First-principles data

r²SCAN predicts that BaY2O4 (space group Pnma) has a max. principal κ_L (600 K, BTE, r2SCAN) of 4.29 W m⁻¹ K⁻¹. r2SCAN+rVV10 predicts that a (3 2 1)-oriented surface of tetragonal Hf₄AlSi (space group No. 97) has a surface formation energy of 2.52 J/m^2.